First-principles data

Ge2SSe [P3m1, no. 156], As substituting for Se, sublattice concentration 1/9 by vdW-DF-C09 (remark: doubtful: it includes the strain energy of another functional's geometry) → ΔE_sub 0.7 eV
As3In5P2 [C2, no. 5], Te substituting for P, sublattice concentration 1/6 by LDA (remark: doubtful: it includes the strain energy of another functional's geometry) → ΔE_sub 0.6 eV